We ran r²SCAN ΔSCF on r²SCAN+rVV10 geometries on a surface Hf atom (bonded to 6 O, and to Cl of the adsorbate; 1.1 Å below the adsorbate-free surface's top heavy atom) beside the adsorbed product of the step O-H* + Si2Cl6 → O-Si(SiCl3)Cl2* + HCl (SiCl3 = trichlorosilyl) on HfO2(001) (monoclinic, hydroxylated, bridging OH at 7.6 nm⁻²) (coverage 0.95 per nm²) (remark: its lab check passed, but had no case like this; its calibration, in a metal, may not carry over; the product may have lower forms; less sure for a transition metal in a compound) and found that its core-level Hf 4f7/2 binding energy (from the vacuum level of the adsorbate-free surface, calibrated to one measured line) is 21.28 eV.